Compound  Space group  Method  Mean atomic volume [Å3/atom]
GaZn3Mn4Si4  Amm2  PET-OMat-S (machine-learned potential)  14